First-principles data

Crystal & Space group & Case & Theory & Remark & Result \\
\hline
H$_{4}$CoO$_{2}$Br$_{2}$ & C2/m, #12 & neutral O interstitial, supercell of 27 atoms & PBEsol+SOC & - & total spin moment per cell 8.986 μB; maximum site-projected spin moment 2.508 μB; magnitude of the largest atomic orbital magnetic moment 0.205 μB \\
NaSrAs & F$\bar{4}$3m, #216 & neutral Li interstitial, supercell of 24 atoms & r2SCAN+D4 & doubtful: the moment doesn't fit the electron count, so bands are partly filled on this k-mesh & total spin moment per cell 0.810 μB; maximum site-projected spin moment 0.020 μB \\
SrLa$_{2}$HfO$_{6}$ & R3, #146 & neutral vacancy on the La sublattice (site 1 of 2), supercell of 40 atoms & AM05 & - & total spin moment per cell 3 μB; maximum site-projected spin moment 0.434 μB \\
HfTiSi$_{2}$O$_{8}$ & C222, #21 & neutral vacancy on the Hf sublattice, supercell of 48 atoms & DFT-LDA & - & total spin moment per cell 4 μB; maximum site-projected spin moment 0.709 μB \\
CaMg$_{2}$AsSb & P3m1, #156 & neutral Mg interstitial, supercell of 45 atoms & DFT (PBEsol) & doubtful & total spin moment per cell 0.249 μB; maximum site-projected spin moment 0.049 μB \\
Mg$_{2}$Cd$_{4}$SeTe$_{5}$ & Pmm2, #25 & neutral vacancy on the Cd sublattice (site 3 of 4), supercell of 24 atoms & DFT (PBEsol) & doubtful: the moment doesn't fit the electron count, so bands are partly filled on this k-mesh & total spin moment per cell 0.716 μB; maximum site-projected spin moment 0.119 μB \\
Sn$_{2}$GeSi$_{3}$N$_{8}$ & Cm, #8 & C substituting for N (site 1 of 6), 1 out of 16 & DFT (PBEsol) & - & total spin moment per cell 0.957 μB; maximum site-projected spin moment 0.226 μB \\
IrPtTe$_{6}$ & R$\bar{3}$, #148 & Mn substituting for Ir, 1 out of 4 & hybrid DFT (HSE06) & - & total spin moment per cell 3.397 μB; maximum site-projected spin moment 3.827 μB \\